Calculated properties

PET-OMat-S (machine-learned potential) run on Y2Se3 (space group C2/m), +1.5% biaxial strain in the (001) plane finished: energy relative to the unstrained structure = 3.318 meV atom⁻¹, mean in-plane normal stress in the tension-positive convention = 1.195 GPa
SevenNet-l3i5 (machine-learned potential) run on ordered Sn0.3Si0.7 (space group I-4m2), uniaxially strained by -3% along [110] finished: energy relative to the unstrained structure = 4.611 meV atom⁻¹, uniaxial stress σ (positive in tension) = -1.951 GPa
PET-OMat-S (machine-learned potential) run on rock-salt InAs, -1% (001) biaxial strain finished: energy relative to the unstrained structure = 2.188 meV atom⁻¹, mean in-plane normal stress in the tension-positive convention = -1.481 GPa
MACE-MPA-0 (machine-learned potential) run on In2Al4P3Sb3 (space group P3m1), -2% biaxial strain in the (11-20) plane finished: energy relative to the unstrained structure = 7.314 meV atom⁻¹, mean in-plane normal stress in the tension-positive convention = -2.227 GPa
PBEsol+D3 run on cinnabar (HgS) (space group P3221), -0.8% biaxial strain in the (11-20) plane finished: energy relative to the unstrained structure = 0.954 meV atom⁻¹, mean in-plane normal stress in the tension-positive convention = -0.954 GPa
DFT-LDA run on cubic perovskite KMgF3, +3.38% [001]/[110] shear strain finished: energy relative to the unstrained structure = 2.113 meV atom⁻¹, shear stress = 1.658 GPa
BEEF-vdW run on anatase HfO2 (space group I41/amd), uniaxially strained by -2% along [001] finished: energy relative to the unstrained structure = 2.646 meV atom⁻¹, uniaxial stress σ (positive in tension) = -2.838 GPa
MACE-MPA-0 (machine-learned potential) run on Ga2AlBSb4 (space group P3m1), +2% biaxial strain in the (0001) plane finished: energy relative to the unstrained structure = 7.286 meV atom⁻¹, mean in-plane normal stress in the tension-positive convention = 2.123 GPa
GFN1-xTB (tight binding) run on Ti6N (space group P-31m), +0.5% (0001) biaxial strain finished: energy relative to the unstrained structure = 0.743 meV atom⁻¹, mean in-plane normal stress in the tension-positive convention = 1.395 GPa
MACE-MPA-0 (machine-learned potential) run on B5Bi2As2Sb (space group R3m), +2% biaxial strain in the (0001) plane, other dimensions held finished: energy relative to the unstrained structure = 9.676 meV atom⁻¹, mean in-plane normal stress in the tension-positive convention = 4.237 GPa
CHGNet 0.3.0 (machine-learned potential) run on Ca2CuO3 (space group Immm), +2% (100) biaxial strain finished: energy relative to the unstrained structure = 7.797 meV atom⁻¹, mean in-plane normal stress in the tension-positive convention = 4.703 GPa
GGA-PBEsol run on Ga2Al5As2Sb5 (space group R3m), uniaxially strained by +2.4% along [0001] finished: energy relative to the unstrained structure = 4.810 meV atom⁻¹, uniaxial stress σ (positive in tension) = 2.370 GPa
PET-OMat-S (machine-learned potential) run on ordered Ga0.25Al0.75N (space group R-3m), uniaxially strained by +1.5% along [1-100] finished: energy relative to the unstrained structure = 2.667 meV atom⁻¹, uniaxial stress σ (positive in tension) = 6.437 GPa
r²SCAN run on KLaTi2O6 (space group C2/m), +1% uniaxial strain along [010] finished: energy relative to the unstrained structure = 0.817 meV atom⁻¹, uniaxial stress σ (positive in tension) = 1.542 GPa
r²SCAN+D3(BJ) run on Mg2Al2Te4Se (space group P-3m1), -0.5% uniaxial strain along [1-100] finished: energy relative to the unstrained structure = 0.144 meV atom⁻¹, uniaxial stress σ (positive in tension) = -0.327 GPa
MS0 run on Al3BN4 (space group P-43m), -0.5% (110) biaxial strain finished: energy relative to the unstrained structure = 0.982 meV atom⁻¹, mean in-plane normal stress in the tension-positive convention = -2.777 GPa
GGA-PBEsol run on Al4GeO8 (space group C2/m), uniaxially strained by +2% along [100] finished: energy relative to the unstrained structure = 1.917 meV atom⁻¹, uniaxial stress σ (positive in tension) = 3.102 GPa
rev-vdW-DF2 run on 1T-PtS2 (space group P-3m1), +1.12% [1-100]/[0001] shear strain finished: energy relative to the unstrained structure = 0.218 meV atom⁻¹, shear stress = 0.334 GPa
GGA-PBEsol run on ordered In0.6Ga0.4As0.2Sb0.8 (space group R3m), uniaxially strained by -2.25% along [0001] finished: energy relative to the unstrained structure = 3.876 meV atom⁻¹, uniaxial stress σ (positive in tension) = -1.778 GPa
PET-OMat-S (machine-learned potential) run on Al3P2As (space group P3m1), +0.75% biaxial strain in the (0001) plane finished: energy relative to the unstrained structure = 1.294 meV atom⁻¹, mean in-plane normal stress in the tension-positive convention = 1.258 GPa
r²SCAN run on ordered Cd0.75Zn0.25S0.75Te0.25 (space group Pm), +0.5% (010) biaxial strain finished: energy relative to the unstrained structure = 0.354 meV atom⁻¹, mean in-plane normal stress in the tension-positive convention = 0.432 GPa
GGA-PBEsol run on ZnSe, +5.4% [110]/[001] shear strain finished: energy relative to the unstrained structure = 8.079 meV atom⁻¹, shear stress = 2.139 GPa
GGA-PBEsol run on ordered Ba1.5Sr0.5Ag2Se3 (space group Cm), -1% (100) biaxial strain finished: energy relative to the unstrained structure = 1.489 meV atom⁻¹, mean in-plane normal stress in the tension-positive convention = -0.915 GPa
r²SCAN run on NaLiSrSiO4 (space group I-4), -1% (001) biaxial strain finished: energy relative to the unstrained structure = 1.153 meV atom⁻¹, mean in-plane normal stress in the tension-positive convention = -1.550 GPa